Computed values

Task: estimate the DFT-HSE06 result for Al3AgS5 (space group P1, triclinic).
Answer: computed least direct gap 4.00 eV

Q: What does DFT-HSE06 give for NaAlAsO4F (space group C2/c, monoclinic)?
A: The computed least direct gap is 6.01 eV.

Q: What does r2SCAN+U give for CrMnLu2O7 (space group C2, monoclinic)?
A: The computed least direct gap is 0.68 eV.

Task: estimate the DFT-HSE06 result for RePbO4Cl (space group Pmn21, orthorhombic).
Answer: computed least direct gap 4.70 eV